CaYPt4Sn2 intermetallic (#187), Va_Pt^0 center (next to 1 Ca, 4 Pt, 3 Sn and 3 Y), 32-atom supercell, elemental reference states by LDA (remark: doubtful: it includes the strain energy of another functional's geometry) -> defect formation energy 1.67 eV
GaAlNSb (Cc), neutral N vacancy, 40-atom cell, from the pure elements by PBEsol -> defect formation energy 1.91 eV